| Compound | Space group | Theory | net magnetic moment μ [μB/atom] |
|---|---|---|---|
| Cu2Pt | P2/m | DFT-r2SCAN | 0.00 |